{"formula": "Na3PO3Se", "sg": "R3c", "xc": "DFT-r2SCAN", "electron mass m* in the basal (ab) plane [m₀]": 0.42, "conduction-band effective mass along c [m₀]": 0.34}
{"formula": "NbO2F", "sg": "Amm2", "xc": "DFT-r2SCAN", "electron effective mass me* along the b direction [m₀]": 0.29, "electron effective mass along a [m₀]": 0.40, "conduction-band effective mass along c [m₀]": 46}